C$_{16}$H$_{12}$N$_2$S$_4$ (space group P-1)
functional: r²SCAN+rVV10 shifted to the HSE06 gap
direct-transition absorption onset at α = 1 × 10⁴ cm⁻¹: 3.57 eV
computed absorption edge offset above E$_g$: 0.07 eV
direct-transition absorption onset at α = 10 × 10⁴ cm⁻¹: 3.71 eV
linear absorption coefficient (direct transitions, 589 nm): 0.00 per μm
η$_{max}$ of an ideal 0.5 μm thick solar cell (direct transitions only): 1.0 %

calcium gold germanide (CaAu$_3$Ge) (space group I4mm)
functional: r²SCAN
average atomic basin volume of calcium from Bader analysis: 14.7 Å^3
average atomic basin volume of gold from Bader analysis: 24.8 Å^3
average atomic basin volume of germanium from Bader analysis: 16.7 Å^3

Ta$_6$RuRh intermetallic (space group I4/mmm)
functional: r²SCAN
ruthenium electric field gradient (V$_{zz}$): -12.6 ×10²¹ V/m²
Ru quadrupolar asymmetry parameter η$_Q$: 0.00
Ru quadrupolar coupling constant C$_Q$ (absolute value): 140 MHz
highest Ru NQR frequency: 42.0 MHz
rhodium electric field gradient (V$_{zz}$): -8.30 ×10²¹ V/m²
Rh quadrupolar asymmetry parameter η$_Q$: 0.00

AuCuSe$_2$S$_2$ (space group P2$_1$/m)
functional: r²SCAN
S quadrupolar coupling constant C$_Q$ (absolute value): 30.3 MHz
highest S NQR frequency: 16.8 MHz

cesium copper manganese telluride (CsCu$_2$Mn$_3$Te$_6$) (space group C2/m)
functional: r²SCAN+rVV10
average Bader charge of Cs: 0.77 e
average Bader charge of Cu: 0.15 e
average Bader charge of Mn: 0.96 e
average Bader charge of Te: -0.66 e

samarium manganese titanium oxide (Sm$_2$MnTiO$_6$) (space group P2$_1$/c)
functional: r²SCAN+U
elastic stiffness C11: 276 GPa
elastic stiffness C12: 133 GPa
elastic stiffness C13: 118 GPa
elastic stiffness C22: 276 GPa
elastic stiffness C23: 133 GPa
elastic stiffness C33: 245 GPa

Li4CrU3S8 (space group C2/m)
functional: r²SCAN
nearest-neighbour bond length d(Cr–S): 2.53 angstrom
nearest-neighbour bond length d(Li–S): 2.59 angstrom
nearest-neighbour bond length d(U–S): 2.73 angstrom

Ba$_5$As$_2$OSe (space group Cmc2$_1$)
functional: r²SCAN+SOC
VB spin splitting: 9 meV
spin-splitting parameter α of the valence band: 0.33 eV Å
spin-splitting energy ΔE (CB): 0.00 meV

Sr4AgAu (space group P4/mmm)
functional: r²SCAN
V/N: 38.3 Å³/atom

Sc$_5$HfPd$_6$ intermetallic (space group Immm)
functional: r²SCAN
elastic stiffness C11: 182 GPa
elastic stiffness C12: 101 GPa
elastic stiffness C13: 94.6 GPa
elastic stiffness C22: 167 GPa
elastic stiffness C23: 102 GPa
elastic stiffness C33: 174 GPa

magnesium manganese selenide (MgMnSe$_2$) (space group R3m)
functional: r²SCAN+rVV10
shear modulus μ: 15.6 GPa
Young's modulus E: 42.7 GPa
ν: 0.37
ρ$_{calc}$: 3.88 g/cm^3
bulk modulus: 52.7 GPa
elastic anisotropy index Aᵁ: 1.1

V$_2$EuO$_2$F$_8$ (space group P-1)
functional: r²SCAN+rVV10
saturation magnetisation μ_0M_s: 0.50 T
Fermi-level spin polarization: 100 %

SrMgAgIn2 (space group Imm2)
functional: r²SCAN
B$_0$: 46 GPa

BaZn2Al3 (space group P6/mmm)
functional: r²SCAN
barium 5d density of states at the Fermi energy per eV per barium atom: 0.47
zinc 3d density of states at the Fermi energy per eV per zinc atom: 0.013
aluminum 3p density of states at the Fermi energy per eV per aluminum atom: 0.34

lanthanum yttrium scandium oxide (La$_2$YScO) (space group P4/mmm)
functional: r²SCAN+rVV10
average Bader charge of La: 0.50 e
average Bader charge of Y: 0.73 e
average Bader charge of Sc: -0.22 e
average Bader charge of O: -1.50 e

Au$_3$Cs$_8$Cl$_4$F (space group R-3m)
functional: r²SCAN+rVV10
nearest-neighbour bond length d(Cs–F): 3.24 angstrom
nearest-neighbour bond length d(Cs–Cl): 3.39 angstrom
nearest-neighbour bond length d(Cs–Au): 3.50 angstrom

CsRb$_{2}$BP$_{2}$ (space group C2/c)
functional: r²SCAN+rVV10
Cs 5p electron count per atom (filled states): 5.9
centre of gravity of the occupied Cs 5p states with respect to the top of the valence band: -9.02 eV
Rb 4p electron count per atom (filled states): 6.0
centre of gravity of the occupied Rb 4p states with respect to the top of the valence band: -11.67 eV
B 2p electron count per atom (filled states): 2.6
P 3p electron count per atom (filled states): 4.2

sodium promethium holmium sulfide (Na$_2$PmHoS$_4$) (space group P2/m)
functional: HSE06
remark: 4f levels left out
computed min. direct gap: 3.13 eV

TiNb intermetallic (space group P4/nmm)
functional: r²SCAN
Ti 3d electron count per atom (filled states): 2.8
centroid of the occupied Ti 3d PDOS (E$_F$ = 0): -1.13 eV
Nb 4d electron count per atom (filled states): 4.4
centroid of the occupied Nb 4d PDOS (E$_F$ = 0): -1.66 eV

TiTa$_{14}$Nb intermetallic (space group Cmmm)
functional: r²SCAN
Fermi-level DOS including spin-orbit effects: 1.31 per eV per atom
atomization energy per atom with SOC: 7.25 eV atom⁻¹

C$_{19}$H$_{17}$NO$_2$ (space group P-1)
functional: r²SCAN+SOC
r2SCAN gap with SOC: 3.67 eV

sodium manganese zirconium sulfide (NaMnZrS$_3$) (space group Cmcm)
functional: r²SCAN
magnetization M: 0.67 Bohr magnetons per atom

zirconium vanadium boride (ZrV$_3$B$_4$) (space group Pmm2)
functional: r²SCAN
shortest B–B bond length: 1.75 angstrom
nearest-neighbour bond length d(V–B): 2.21 angstrom
nearest-neighbour bond length d(Zr–B): 2.44 angstrom

YbPt$_3$ intermetallic (space group Pm-3m)
functional: r²SCAN
average Bader charge of Yb: 1.59 e
average Bader charge of Pt: -0.53 e

Mg$_5$Ag$_3$ intermetallic (space group I4/mmm)
functional: r²SCAN
shear modulus μ: 29.9 GPa
Young's modulus E: 76.9 GPa
ν: 0.29
ρ$_{calc}$: 4.90 g/cm^3
bulk modulus: 59.7 GPa
elastic anisotropy index Aᵁ: 3.6

SbAsP2 (space group Cm)
functional: r²SCAN+rVV10
average Bader charge of Sb: 0.61 e
average Bader charge of As: -0.01 e
average Bader charge of P: -0.30 e

C3H12BN (space group P21/c)
functional: r²SCAN+rVV10
N quadrupolar coupling constant C$_Q$ (absolute value): 1.75 MHz
highest N NQR frequency: 1.57 MHz

Y$_3$Au$_2$Al$_7$ intermetallic (space group Cmmm)
functional: r²SCAN
elastic stiffness C11: 183 GPa
elastic stiffness C12: 58.0 GPa
elastic stiffness C13: 36.5 GPa
elastic stiffness C22: 183 GPa
elastic stiffness C23: 54.5 GPa
elastic stiffness C33: 160 GPa

Ag$_5$GaAl$_6$ intermetallic (space group C2/m)
functional: r²SCAN
reflectivity for light of wavelength 450 nm: 73 %
reflectivity for light of wavelength 550 nm: 73 %
reflectivity for light of wavelength 633 nm: 78 %
reflectivity for light of wavelength 650 nm: 78 %

indium titanium sulfide (InTiS$_2$) (space group R-3m)
functional: r²SCAN
V/N: 21.4 Å³/atom

Ag$_{12}$Zn$_3$Sn intermetallic (space group P4/mmm)
functional: r²SCAN
shortest Ag–Ag bond length: 2.84 angstrom
nearest-neighbour bond length d(Ag–Zn): 2.84 angstrom
nearest-neighbour bond length d(Ag–Sn): 2.91 angstrom

Ga2GeAt6 (space group R3)
functional: r²SCAN+rVV10
Ge 4p electron count per atom (filled states): 1.9
centre of gravity of the occupied Ge 4p states with respect to the top of the valence band: -3.04 eV
At 6p electron count per atom (filled states): 5.1
centre of gravity of the occupied At 6p states with respect to the top of the valence band: -2.02 eV